{"compound": "tetragonal MnIrPtGa", "space_group": "I-4m2", "method": "r2SCAN", "unit-cell edge length a [Å]": 4.040, "unit cell dimension c [Å]": 6.975}